r2SCAN run on Cd₂ZnBr₆ (space group P3̄1m) finished: calculated energy gap = 3.60 eV
HSE06 run on 2H delafossite copper aluminum oxide finished: calculated energy gap = 3.53 eV